PBEsol on r2SCAN geometries gives vacancy-mediated platinum diffusion in titanium monosilicide (TiSi) [Pnma, No. 62] (on the Si site, paired with a V_Si, axes b < c < a) (remark: the same calculation in r2SCAN missed its lab check; an upper bound) an E_a for diffusion at constant c_v of 2.80 eV.
DFT (r2SCAN) gives Fe migration by the vacancy mechanism in TaN [P-6m2] (on Ta's site, paired with a vacancy of Ta) (remark: this method missed its lab check) an E_a for diffusion at constant c_v of 2.69 eV.
optB86b-vdW on r2SCAN geometries gives Cd migration by the vacancy mechanism in TiSi2 [Cmcm] (on Si's site, paired with a vacancy of Si, axes a < c < b) (remark: the same calculation in r2SCAN missed its lab check) an E_a for diffusion at constant c_v of 0.62 eV.
RPBE on r2SCAN geometries gives vacancy-mediated cobalt diffusion in rhodium aluminide (RhAl) [Pm-3m, No. 221] (substituting for Al, as a complex with a vacant Al site) (remark: the same calculation in r2SCAN missed its lab check) an E_a for diffusion at constant c_v of 2.38 eV.
PBEsol on r2SCAN geometries gives vacancy-mediated titanium diffusion in platinum dialuminide (PtAl2) [Fm-3m, No. 225] (substituting for Al, as a complex with a vacant Al site) (remark: the same calculation in r2SCAN missed its lab check) an E_a for diffusion at constant c_v of 0.99 eV.
RPBE on r2SCAN geometries predicts that vacancy-mediated calcium diffusion in vanadium aluminum carbide (V2AlC) [P63/mmc, No. 194] (substituting for Al, as a complex with a vacant Al site) (remark: the same calculation in r2SCAN missed its lab check; an upper bound) has an E_a for diffusion at constant c_v of 0.56 eV.
optB86b-vdW on r2SCAN geometries gives vacancy-mediated cobalt diffusion in nickel disilicide (NiSi2) [Fm-3m, No. 225] (Co substituting for Si together with an Si vacancy as the initial state, whose lowest-energy solute-vacancy complex places Co on an Ni site) (remark: the same calculation in r2SCAN missed its lab check; an upper bound) an E_a for diffusion at constant c_v of 1.54 eV.
optB86b-vdW on r2SCAN geometries gives vacancy-mediated gold diffusion in ditungsten carbide (W2C) [P-31m, No. 162] (substituting for W, as a complex with a vacant W site) (remark: the same calculation in r2SCAN missed its lab check) an E_a for diffusion at constant c_v of 2.59 eV.
optB86b-vdW on r2SCAN geometries predicts that vacancy-mediated aluminum diffusion in ruthenium monosilicide (RuSi) [Pm-3m, No. 221] (substituting for Ru, as a complex with a vacant Ru site) (remark: the same calculation in r2SCAN missed its lab check; may not be converged with the cell's size; an upper bound) has an E_a for diffusion at constant c_v of 3.38 eV.
DFT (r2SCAN) gives vacancy-mediated hafnium diffusion in rhodium silicide (RhSi) [Pnma, No. 62] (Rh-substitutional, in a pair with V_Rh, axes chosen so that c > a > b) (remark: this method missed its lab check; may not be converged with the cell's size; an upper bound) an E_a for diffusion at constant c_v of 2.56 eV.
PBEsol on r2SCAN geometries predicts that vacancy-mediated nickel diffusion in Mo3Al [Pm-3n, No. 223] (substituting for Mo, as a complex with a vacant Mo site) (remark: the same calculation in r2SCAN missed its lab check; an upper bound) has an E_a for diffusion at constant c_v of 2.39 eV.
RPBE on r2SCAN geometries predicts that vacancy-mediated manganese diffusion in titanium trialuminide (TiAl3) [I4/mmm, No. 139] (Mn substituting for Al together with an Al vacancy as the initial state, whose lowest-energy solute-vacancy complex places Mn on an Ti site) (remark: the same calculation in r2SCAN missed its lab check; a lower, disordered structure isn't counted; an upper bound) has an E_a for diffusion at constant c_v of 0.76 eV.